Simulation summary

Crystal  Symmetry  System  Functional  Remark  ΔE_sub [eV]
Sn3S4Se2  P-3m1  Al atom occupying a Sn lattice site (AlSn) (next to 6 S), 1 in 12  DFT-LDA  doubtful: it includes the strain energy of another functional's geometry  -0.75
BaSrTi2O6  Amm2  In substituting for Ti, 1 in 6  DFT (PBEsol)  -  6.93
TaNbSe2Te2  P-6m2  Al atom occupying a Nb lattice site (AlNb), 1 in 4  PBE+D3(BJ)  -  2.14
InSbSTe2  R3m  P atom occupying a Te lattice site (PTe) (next to 3 Sb), 1 in 14  r2SCAN+D4  doubtful: it includes the strain energy of another functional's geometry  0.83
K2SbNbO6  Pmm2  Ba atom occupying a K lattice site (BaK), 1 in 8  PET-OMAD-S (machine-learned potential)  -  -2.63
rhombohedral antimony  R-3m  substitutional In impurity (InSb), 1 in 32  DFT (PBE)  doubtful  0.24
A15 trivanadium silicide  Pm-3n  Hf atom occupying a vanadium lattice site (Hf_V), 1 in 24  r2SCAN meta-GGA  -  1.14
B2 nickel monoaluminide  -  Zn atom occupying a Ni lattice site (ZnNi), 1 in 16  DFT (PBE)  -  1.53